DFT results

Within transition-state theory on ωB97M(2)//PBE0-D3(BJ), the gas-phase reaction V(NEtMe)4 + H2O → V(NEtMe)3(OH) + HNEtMe (remark: not checked against measurements; the barrier from the reactants' complex may be much higher) is found to have a decadic logarithm of the rate per molecule (s⁻¹) at T = 200 °C with 100 Pa of the co-reactant of -0.4, a decadic logarithm of the rate per molecule (s⁻¹) at T = 300 °C with 100 Pa of the co-reactant of -0.1 and a decadic logarithm of the rate per molecule (s⁻¹) at T = 400 °C with 100 Pa of the co-reactant of 0.1.
the gas-phase reaction RuCp2 + H2 → RuCpH + CpH was studied in transition-state theory on CCSD(T)//PBE0-D3(BJ) (remark: not checked against measurements; the saddle lies below the separated products; oxidative addition wasn't searched), where its decadic logarithm of the rate per molecule (s⁻¹) at T = 200 °C with 100 Pa of the co-reactant equals -29.4, its decadic logarithm of the rate per molecule (s⁻¹) at T = 300 °C with 100 Pa of the co-reactant equals -22.3 and its decadic logarithm of the rate per molecule (s⁻¹) at T = 400 °C with 100 Pa of the co-reactant equals -17.3.
Within transition-state theory on ωB97M(2)//PBE0-D3(BJ), the gas-phase reaction Ir(MeCp)(CO)2 + H2 → IrH(CO)2 + MeCpH (remark: not checked against measurements; the saddle lies below the separated products; oxidative addition wasn't searched) is found to have a decadic logarithm of the rate per molecule (s⁻¹) at T = 200 °C with 100 Pa of the co-reactant of -15.8, a decadic logarithm of the rate per molecule (s⁻¹) at T = 300 °C with 100 Pa of the co-reactant of -11.8 and a decadic logarithm of the rate per molecule (s⁻¹) at T = 400 °C with 100 Pa of the co-reactant of -9.5.
the gas-phase reaction Ir(acac)(chd) + H2 → IrH(chd) + Hacac (acac: acetylacetonato, chd: 1,3-cyclohexadiene) was studied in transition-state theory on r2SCAN-D4//ωB97M-V (remark: not checked against measurements; the saddle lies below the separated products; oxidative addition wasn't searched), where its decadic logarithm of the rate per molecule (s⁻¹) at T = 200 °C with 100 Pa of the co-reactant equals -7.4, its decadic logarithm of the rate per molecule (s⁻¹) at T = 300 °C with 100 Pa of the co-reactant equals -5.4 and its decadic logarithm of the rate per molecule (s⁻¹) at T = 400 °C with 100 Pa of the co-reactant equals -4.0.
the gas-phase reaction Ru(EtCp)2 + H2 → Ru(EtCp)H + EtCpH was studied in transition-state theory on PBE0-D3(BJ) (remark: not checked against measurements; the saddle lies below the separated products; oxidative addition wasn't searched), where its decadic logarithm of the rate per molecule (s⁻¹) at T = 200 °C with 100 Pa of the co-reactant equals -26.9, its decadic logarithm of the rate per molecule (s⁻¹) at T = 300 °C with 100 Pa of the co-reactant equals -20.2 and its decadic logarithm of the rate per molecule (s⁻¹) at T = 400 °C with 100 Pa of the co-reactant equals -16.1.
the gas-phase reaction LiCp + H2O → Li(OH) + CpH was studied in transition-state theory on ωB97M(2)//PBE0-D3(BJ) (remark: not checked against measurements; the saddle lies below the separated products; the barrier from the reactants' complex may be much higher), where its decadic logarithm of the rate per molecule (s⁻¹) at T = 200 °C with 100 Pa of the co-reactant equals -1.2, its decadic logarithm of the rate per molecule (s⁻¹) at T = 300 °C with 100 Pa of the co-reactant equals 0.1 and its decadic logarithm of the rate per molecule (s⁻¹) at T = 400 °C with 100 Pa of the co-reactant equals 0.7.
the gas-phase reaction WEt6 + H2O → WEt5(OH) + C2H6 was studied in transition-state theory on PBE0-D3(BJ) (remark: not checked against measurements; the barrier from the reactants' complex may be much higher), where its decadic logarithm of the rate per molecule (s⁻¹) at T = 200 °C with 100 Pa of the co-reactant equals -3.8, its decadic logarithm of the rate per molecule (s⁻¹) at T = 300 °C with 100 Pa of the co-reactant equals -2.8 and its decadic logarithm of the rate per molecule (s⁻¹) at T = 400 °C with 100 Pa of the co-reactant equals -2.0.
the gas-phase reaction MoBr5 + SiH4 → MoHBr4 + SiH3Br was studied in transition-state theory on ωB97M(2)//PBE0-D3(BJ) (remark: not checked against measurements), where its decadic logarithm of the rate per molecule (s⁻¹) at T = 200 °C with 100 Pa of the co-reactant equals -4.0, its decadic logarithm of the rate per molecule (s⁻¹) at T = 300 °C with 100 Pa of the co-reactant equals -2.9 and its decadic logarithm of the rate per molecule (s⁻¹) at T = 400 °C with 100 Pa of the co-reactant equals -2.1.